{"formula": "Er1 Pr1 S3", "sg": "P21/m", "xc": "r2SCAN", "electrons per atom (filled shells, Pr 5d)": 1.8, "electrons per atom (filled shells, Er 5d)": 1.8, "electrons per atom (filled shells, S 3p)": 4.7, "band centre from the valence band top (filled shells, S 3p) [eV]": -2.19}